Computed values

Task: estimate the HSE06 result for a cobalt substitutional on platinum (4-fold site) in Ge4 Pt3 Sr2 Zn1 (P-4m2, No. 115) (6.67% Co substitution).
Answer: near-Fermi-level density of states (DOS, window half-width ≈ 0.4 eV) 0.337 states/eV per atom